Calculated properties

| Compound | Symmetry | Theory | Result |
|---|---|---|---|
| orthorhombic Ir₃Rh₅ | Pmm2 | r²SCAN | resistivity–mean free path product along the worst axis 4.91 ×10⁻¹⁶ Ω m² |
| monoclinic calcium tungsten oxide | P2/c | r²SCAN | E(VB) − E(VB−1) 0.05 eV |
| trigonal BrF₂N₃Sr₆ | P3̄m1 | r²SCAN shifted to the HSE06 gap | calculated E_onset − E_g 0.16 eV; E_onset (direct absorption, α = 10/μm) 3.21 eV; linear absorption coefficient (direct transitions, 589 nm) 0.00 per μm; ideal solar cell efficiency for a 0.5 μm thick absorber with direct absorption only 7.1 % |
| triclinic C₁₆H₁₃BF₂O₃ | P1̄ | r²SCAN+rVV10 | E(VB) − E(VB−1) 0.20 eV |
| monoclinic C₃CdCsN₃S₃ | P2₁/c | r²SCAN | bulk modulus B_0 12 GPa |
| orthorhombic AgPdY | Cmcm | r²SCAN | mean Bader atomic volume of yttrium 15.6 Å^3; mean Bader atomic volume of palladium 24.6 Å^3; mean Bader atomic volume of silver 21.1 Å^3 |
| rhombohedral Al₂InPdSc₄ | R3̄m | r²SCAN | scandium 3d occupation number per atom 1.9; occupied Sc 3d band centre relative to E_F -1.97 eV; palladium 4d occupation number per atom 9.2; occupied Pd 4d band centre relative to E_F -3.52 eV; indium 5s occupation number per atom 1.2; occupied In 5s band centre relative to E_F -6.36 eV |
| cubic SbSe₃Tl₃ | P2₁3 | r²SCAN+rVV10 | E(VB) − E(VB−1) 0.00 eV |
| Ag4Zn4Al | I4/mmm | r²SCAN | bulk modulus B_0 106 GPa |
| orthorhombic Al₄Ca₃Ga₄ | Immm | r²SCAN | intraband plasma frequency 3.19 eV; root mean square (RMS) electron velocity on the Fermi surface 5.60 ×10⁵ m/s; figure of merit ρ_0λ 29.9 ×10⁻¹⁶ Ω m²; minimum plasma frequency 2.35 eV; maximum plasma energy ħω_p 4.27 eV; product of bulk resistivity and mean free path (ρ_0λ) along the optimal axis 19.0 ×10⁻¹⁶ Ω m² |
| In8As7P | F-43m | GW (G₀W₀@HSE06) | calculated E_g 0.6 eV |
| tetragonal Br₅Cs₂OTc | I4mm | r²SCAN+rVV10 | ⟨q_Bader⟩(Cs) 0.85 e; ⟨q_Bader⟩(Tc) 1.70 e; ⟨q_Bader⟩(O) -0.67 e; ⟨q_Bader⟩(Br) -0.55 e |